At the HSE06 level, Ba₃GeO₄ (space group P4/mmm, No. 123) shows a D_calc of 5.829 g/cm³, a mean nearest-neighbor separation of 2.451 angstrom, a lattice constant a of 3.828 angstrom, a length of lattice vector c of 10.66 angstrom and a ⟨dNN⟩ (O site, 6-fold coordination) of 2.695 angstrom. At the r2SCAN level, Mo5CoPd3Pt (space group Pmm2) shows a D_calc of 11.91 g/cm³, a mean nearest-neighbor separation of 2.641 angstrom, a lattice constant a of 2.701 angstrom, a b lattice parameter of 4.037 angstrom, a length of lattice vector c of 13.47 angstrom and a ⟨dNN⟩ (Mo site, 12-fold coordination) of 2.751 angstrom.